At the N12 level, Ca2SeTe in P4/mmm shows a formation energy of -1.61 eV/atom.

At the SCAN+rVV10 level, CsGaH4 in F-43m shows a volume of 19.4 Å³/atom.